Calculated properties

1. amorphous InGaZnO4 of low density (5.53 g/cm³), Zn atom (neighbours O at 1.84, 1.93 and 1.95 Å; nearest metal In at 3.05 Å; 2.24 Å from the defect) at an O vacancy (charge +2; the missing O was bonded to 2 In, 1 Ga and 1 Zn; nearest metals Zn at 2.2 Å, In at 2.5 Å, In at 2.6 Å, Ga at 3.0 Å and Ga at 3.3 Å): LAK ΔSCF on r2SCAN geometries (remark: not checked against measurements; a learned potential made the glass; includes a lasting rearrangement of the glass; without the cell's charged background, about 0.2 eV higher per unit of positive charge) Zn 2p core-level binding energy shift relative to the Zn average in the defect-free film 0.98 eV